Computed values

Q: What does r2SCAN ΔSCF on r2SCAN+rVV10 geometries give for an N atom (bonded to 2 H and N, and to Hf of the surface; donating an H bond to F; one of 2 alike) of intact adsorbed N2H4 on surface-fluorinated monoclinic HfO2(001) bearing 7.6 bridging fluorine atoms per square nanometer (coverage 0.95 per nm²) (remark: its lab check passed, but had no case like this; one of several forms of this termination; the surface is metastable, as it has a lower form)?
A: The core-level N 1s binding energy (from the vacuum level of the adsorbate-free surface, calibrated to one measured line) is 407.12 eV.

Task: estimate the PBEsol ΔSCF on r2SCAN+rVV10 geometries result for an N atom (bonded to C and Mo; one of 2 alike) of intact adsorbed Mo(NtBu)2(NMe2)2 on F/a-SiO2 at 4.1 F atoms nm⁻² (coverage 0.69 per nm²) (remark: its lab check passed, but had no case like this; one small patch, and a learned potential made the glass; the surface is metastable, as it has a lower form).
Answer: core-level N 1s binding energy (from the vacuum level of the adsorbate-free surface, calibrated to one measured line) 403.31 eV

Q: What does LAK ΔSCF on r2SCAN geometries give for an N atom (bonded to 5 Ti at 2.04 to 2.11 Å; 2.2 Å from the defect's centre; 4.2 Å into the electrode from the electrode's other outer plane) at a Ti vacancy (4.2 Å into the electrode from the electrode's outer plane) in a stack of TiN(001)/monoclinic HfO2(010)/TiN(001) capacitor with excess oxygen (3.7 atoms/nm²) (remark: atoms' shifts narrowly missed their lab check; one small model of the interface)?
A: The core-level N 1s binding energy (from the Fermi level, calibrated to one measured line) is 396.51 eV and the core-level N 1s binding-energy shift (relative to the mean line inside the electrode without the defect) is -0.59 eV.

Q: What does PBEsol ΔSCF on r2SCAN+rVV10 geometries give for a surface N atom (bonded to 5 Ta, and to In of the adsorbate; 0.6 Å below the adsorbate-free surface's top heavy atom) beside intact adsorbed InMe3 on bare cubic TaN(100), distorted (coverage 0.65 per nm²) (remark: its lab check passed, but had no case like this; the thin slab distorts; the surface is metastable, as it has a lower form; the slab is probably too thin, so it may be 0.4 eV off; at best metastable, as a reacted form is lower)?
A: The core-level N 1s binding energy (from the Fermi level, calibrated to one measured line) is 397.83 eV and the core-level N 1s binding-energy shift (relative to the substrate's own line) is -0.81 eV.

Q: What does r2SCAN ΔSCF on r2SCAN+rVV10 geometries give for a surface N atom (bonded to 5 Ti, and to B of the adsorbate; level with the adsorbate-free surface's top heavy atom) beside intact adsorbed BH3 on bare TiN(100) (coverage 0.86 per nm²) (remark: its lab check passed, but had no case like this)?
A: The core-level N 1s binding energy (from the Fermi level, calibrated to one measured line) is 397.48 eV, the core-level N 1s binding-energy shift (relative to the substrate's own line) is 0.26 eV, the initial-state part of the N 1s shift (relative to the substrate's own line) is 0.03 eV and the final-state (screening) part of the N 1s shift (relative to the substrate's own line) is 0.23 eV.

Q: What does RPBE ΔSCF on r2SCAN+rVV10 geometries give for an N atom (bonded to 2 C and Sb, and to Cu of the surface; one of 2 alike) of intact adsorbed Sb(NMe2)3 on bare Cu(111) (coverage 1.14 per nm²) (remark: its lab check passed, but had no case like this)?
A: The core-level N 1s binding energy (from the Fermi level, calibrated to one measured line) is 397.50 eV.

Task: estimate the HSE06 ΔSCF on r2SCAN+rVV10 geometries result for an N atom (in C2H6N; bonded to 2 C, and to Si of the surface) of reacted HfCp(NMe2)3 (split into C9H17HfN2 (on Ge) and C2H6N (on Si)) on clean p(2×2)-reconstructed Si0.5Ge0.5(100) surface with asymmetric dimers (coverage 0.82 per nm²) (remark: its lab check passed, but had no case like this; one random arrangement of the alloy; other products may be lower).
Answer: core-level N 1s binding energy (from the vacuum level of the adsorbate-free surface, calibrated to one measured line) 403.00 eV

Q: What does r2SCAN ΔSCF on r2SCAN+rVV10 geometries give for an N atom (bonded to 2 C and Hf) of intact adsorbed Hf(NEtMe)4 on bare AlN(10-10) (coverage 0.59 per nm²) (remark: its lab check passed, but had no case like this; partly dissociated, with a bond stretched by over 18%; at best metastable, as a reacted form is lower)?
A: The core-level N 1s binding energy (from the vacuum level of the adsorbate-free surface, calibrated to one measured line) is 402.98 eV, the core-level N 1s binding-energy shift (relative to the substrate's own line) is 1.87 eV, the initial-state part of the N 1s shift (relative to the substrate's own line) is 1.48 eV and the final-state (screening) part of the N 1s shift (relative to the substrate's own line) is 0.39 eV.

Q: What does r2SCAN ΔSCF on r2SCAN+rVV10 geometries give for a surface N atom (bonded to 2 Si, and to C of the adsorbate; 0.3 Å below the adsorbate-free surface's top heavy atom) beside intact adsorbed RuCp2 on pristine β-Si3N4(0001) (coverage 0.67 per nm²) (remark: its lab check passed, but had no case like this; the surface is metastable, as it has a lower form; partly dissociated, with a bond stretched by over 18%)?
A: The core-level N 1s binding energy (from the vacuum level of the adsorbate-free surface, calibrated to one measured line) is 402.89 eV, the core-level N 1s binding-energy shift (relative to the substrate's own line) is 0.26 eV, the initial-state part of the N 1s shift (relative to the substrate's own line) is 0.20 eV and the final-state (screening) part of the N 1s shift (relative to the substrate's own line) is 0.06 eV.

Q: What does r2SCAN ΔSCF on r2SCAN+rVV10 geometries give for an N atom (bonded to 2 C and Si, and to Al of the surface; N-C 1.50 Å, N-Si 1.82 Å, N-surface Al 2.10 Å) of intact adsorbed SiMe2(NMe2)2 on F/a-Al2O3 at 7.2 F atoms nm⁻² (coverage 0.90 per nm²) (remark: its lab check passed, but had no case like this; one small patch, and a learned potential made the glass; the surface is metastable, as it has a lower form)?
A: The core-level N 1s binding energy (from the vacuum level of the adsorbate-free surface, calibrated to one measured line) is 406.60 eV.

Task: estimate the PBEsol ΔSCF on r2SCAN+rVV10 geometries result for an N atom (bonded to N and C) of intact adsorbed benzotriazole on bare anatase TiO2(101) (coverage 0.86 per nm²) (remark: its lab check passed, but had no case like this).
Answer: core-level N 1s binding energy (from the vacuum level of the adsorbate-free surface, calibrated to one measured line) 405.00 eV

Q: What does HSE06 ΔSCF on r2SCAN+rVV10 geometries give for an N atom (in C8H21N2Si; bonded to H, C and Si) of reacted SiH2(NHtBu)2 (split into C8H21N2Si (on Si) and H (on Si)) on bare Si(100), with buckled dimers (p(2×2)) (coverage 0.42 per nm²) (remark: its lab check passed, but had no case like this; other products may be lower)?
A: The core-level N 1s binding energy (from the vacuum level of the adsorbate-free surface, calibrated to one measured line) is 403.86 eV.